formula  space group  case  theory  result
Hf6MoSb2  P-62m  -  DFT-r2SCAN  interband ε2 (0.5 eV) 85; interband ε2 (0.75 eV) 48; interband ε2 (1 eV) 46; interband ε2 (1.25 eV) 31; interband ε2 (1.5 eV) 29; interband ε2 (2 eV) 19
V4C3As  P63/mmc  -  DFT-r2SCAN  resistivity times mean free path along worst axis 14.0 ×10⁻¹⁶ Ω m²
LiMgIrO4  Imma  193Ir Mössbauer spectrum  DFT-r2SCAN  isomer shift against Ir metal (Ir) 0.19 mm/s
Y2Bi  I4/mmm  -  r²SCAN+rVV10  net magnetic moment 0.39 μB/atom
Ba3Rh4Zn4  I-43m  -  DFT-r2SCAN  interband ε2 (0.5 eV) 20; interband ε2 (0.75 eV) 26; interband ε2 (1 eV) 43; interband ε2 (1.25 eV) 50; interband ε2 (1.5 eV) 37; interband ε2 (2 eV) 17
NaGdAs2O7  C2  -  DFT-r2SCAN  net magnetic moment 0.64 μB/atom
PdF2  Pa-3  -  DFT-r2SCAN  electrons per atom (filled shells, Pd 4d) 8.3; band centre from the valence band top (filled shells, Pd 4d) -2.11 eV; electrons per atom (filled shells, F 2p) 5.6; band centre from the valence band top (filled shells, F 2p) -4.62 eV
C22H28Cd2Cl2N4O6  P-1  -  r²SCAN+rVV10  electrons per atom (filled shells, N 2p) 3.7; band centre from the valence band top (filled shells, N 2p) -5.17 eV; electrons per atom (filled shells, H 1s) 0.7; band centre from the valence band top (filled shells, H 1s) -5.58 eV; electrons per atom (filled shells, Cd 4d) 10; band centre from the valence band top (filled shells, Cd 4d) -6.58 eV
Sr5Ge2Si  I4/mcm  -  DFT-r2SCAN  interband ε2 (3 eV) 11; interband ε2 (5 eV) 5.5
Co2HfGa  P4/mmm  -  DFT-r2SCAN  quadrupole coupling size (Hf) 89.9 MHz; highest NQR line (Hf) 19.3 MHz; field gradient Vzz (Ga) 6.35 ×10²¹ V/m²; field gradient's asymmetry (Ga) 0.00; quadrupole coupling size (Ga) 26.2 MHz; highest NQR line (Ga) 13.1 MHz
Cs3SbSe3  P213  -  DFT-HSE06  calculated least direct gap 3.09 eV; calculated band gap with spin-orbit coupling 3.00 eV; calculated least direct gap with spin-orbit coupling 3.02 eV
Pd9AgBi2  P4/mmm  -  DFT-r2SCAN  interband ε2 (0.5 eV) 54; interband ε2 (0.75 eV) 52; interband ε2 (1 eV) 67; interband ε2 (1.25 eV) 57; interband ε2 (1.5 eV) 44; interband ε2 (2 eV) 29
RbSrPSe4  P21/m  -  r²SCAN+rVV10  mean electron effective mass 0.75 m_e
Sr2OsN4  P21/m  -  DFT-r2SCAN  volume 17.3 Å³/atom
BaYInO4  P21/c  -  DFT-r2SCAN  bulk over shear modulus 2.33; longitudinal sound speed 5.62 km/s; transverse sound speed 2.94 km/s; mean sound speed 3.28 km/s; Debye temperature 393 K; minimum lattice thermal conductivity 1.0 W/(m K)
Ca2(PO4)Cl  Pbcm  -  DFT-r2SCAN  electron mass (along a) 0.54 m_e; electron mass (along b) 0.54 m_e; electron mass (along c) 0.66 m_e